{"compound": "In2O3", "space_group": "Pbcn", "system": "(010) surface, 11.1 Å film", "method": "r²SCAN", "surface energy σ [J/m^2]": 1.6}
{"compound": "In₃Sn (111) surface", "space_group": "No. 221", "system": "10.8 Å thick film", "method": "LDA (VWN)", "remark": "doubtful: it includes the strain energy of another functional's geometry", "surface energy σ [J/m^2]": 0.5}
{"compound": "Na2Li2IrO4", "space_group": "C2/m", "system": "(001) surface, 12.0 Å film", "method": "GGA-PBEsol", "surface energy σ [J/m^2]": 0.4}
{"compound": "Pd₂AgGa (110) surface", "space_group": "No. 123", "system": "6.2 Å thick film", "method": "HSE", "remark": "doubtful: it includes the strain energy of another functional's geometry", "surface energy σ [J/m^2]": 1.0}